amorphous oxide with a metal composition of In:Ga:Zn = 2:1:2, In atom (with a share of the trapped electrons; neighbours O at 2.15, 2.19, 2.19 and 2.19 Å; nearest metal Zn at 2.76 Å; 1.76 Å from the defect) at an O vacancy (charge 0; the missing O was bonded to 1 In, 1 Ga and 1 Zn; nearest metals Zn at 1.7 Å, In at 1.8 Å, Ga at 2.4 Å, Zn at 2.9 Å and In at 3.2 Å)
functional: HSE06 ΔSCF on r2SCAN geometries
remark: not checked against measurements; a learned potential made the glass
core-level In 3d binding-energy shift (relative to its element's mean in the defect-free film): -0.66 eV

amorphous InGaZnO4 (a-InGaZnO4), In atom (neighbours O at 2.12, 2.14, 2.20 and 2.25 Å; H at 1.87 Å; nearest metal Zn at 2.98 Å; 1.87 Å from the defect) at an O vacancy holding one H (charge +1; as H on metal; the missing O was bonded to 2 In and 2 Zn; nearest metals In at 2.0 Å, Zn at 2.2 Å, Zn at 2.2 Å, In at 2.6 Å and Zn at 3.2 Å)
functional: r2SCAN ΔSCF
remark: not checked against measurements; a learned potential made the glass; without the cell's charged background, about 0.2 eV higher per unit of positive charge
core-level In 3d binding-energy shift (relative to its element's mean in the defect-free film): 0.66 eV

amorphous oxide with a metal composition of In:Ga:Zn = 2:1:1, In atom (neighbours O at 2.14, 2.14, 2.24, 2.27, 2.32 and 2.56 Å; nearest metal Ga at 3.10 Å; 1.98 Å from the defect) at an O vacancy (charge +2; the missing O was bonded to 1 In and 2 Ga; nearest metals In at 2.0 Å, Ga at 2.6 Å, Ga at 2.7 Å, Zn at 3.1 Å and Zn at 3.3 Å)
functional: LAK ΔSCF on r2SCAN geometries
remark: not checked against measurements; a learned potential made the glass; without the cell's charged background, about 0.2 eV higher per unit of positive charge
core-level In 3d binding-energy shift (relative to its element's mean in the defect-free film): 0.72 eV

CuAu-I ordered InGaAs2 in P-4m2, As on In's site, In and Ga in alternate (001) planes (the real alloy is mostly random), charge +2, atom: In with 4 As at 2.61 to 2.68 Å, 4.2 Å from the defect
functional: PBEsol ΔSCF on r2SCAN geometries
remark: such values missed their lab check, which had only other elements; one k-point can split like atoms by about 0.3 eV
core-level In 3d binding-energy shift (relative to the perfect crystal): 0.43 eV

amorphous oxide with a metal composition of In:Ga:Zn = 1:2:1, In atom (neighbours O at 2.08, 2.08, 2.14, 2.19 and 2.20 Å; nearest metal Ga at 3.23 Å), defect-free, melt-quenched sample 3
functional: r2SCAN ΔSCF
remark: not checked against measurements; a learned potential made the glass
core-level In 3d binding-energy shift (relative to its element's mean in the defect-free film): 0.36 eV

amorphous indium gallium oxide with an atomic In:Ga ratio of 1:1, In atom (neighbours O at 2.10, 2.16, 2.20, 2.22 and 2.57 Å; H at 1.91 Å; nearest metal In at 3.22 Å; 1.91 Å from the defect) at an O vacancy holding one H (charge +1; as H on metal; the missing O was bonded to 4 In; nearest metals In at 2.2 Å, In at 2.3 Å, In at 2.4 Å, In at 2.5 Å and In at 3.7 Å)
functional: r2SCAN ΔSCF
remark: not checked against measurements; a learned potential made the glass; without the cell's charged background, about 0.2 eV higher per unit of positive charge
core-level In 3d binding-energy shift (relative to its element's mean in the defect-free film): 0.06 eV

amorphous oxide with a metal composition of In:Ga:Zn = 2:3:1, In atom (neighbours O at 2.07, 2.10, 2.13, 2.15, 2.27 and 2.53 Å; nearest metal Zn at 3.10 Å), defect-free, melt-quenched sample 1
functional: HSE06 ΔSCF on r2SCAN geometries
remark: not checked against measurements; a learned potential made the glass
core-level In 3d binding-energy shift (relative to its element's mean in the defect-free film): -0.50 eV

amorphous In-Ga-Zn oxide (In:Ga:Zn = 2:1:3), In atom (with a share of the trapped electrons; neighbours O at 2.11, 2.13 and 2.17 Å; nearest metal Zn at 2.63 Å; 1.23 Å from the defect) at an O vacancy (charge 0; the missing O was bonded to 1 In and 2 Zn; nearest metals In at 1.2 Å, Zn at 2.3 Å, Zn at 2.4 Å, In at 3.0 Å and Zn at 3.1 Å)
functional: HSE06 ΔSCF on r2SCAN geometries
remark: not checked against measurements; a learned potential made the glass; includes a lasting rearrangement of the glass
core-level In 3d binding-energy shift (relative to its element's mean in the defect-free film): 0.01 eV